DFT results

crystal, case, theory, average bond length for the stretching mode [Å]
"hydroxylated α-cristobalite SiO2(101) (single silanols, 4.9 OH/nm²)", "band of the Si-O stretch of O bonded to Hf and Si (mixed with the Hf-O stretch of O bonded to Hf and Si; one mode per cell) at the reacting site before the step O-HfBr3* + NH3 → O-HfBr2(NH2)* + HBr (earlier: HfBr4 binds at O-H and loses Br as HBr), 1.6 nm² cell", HSE06-D3(BJ), 1.618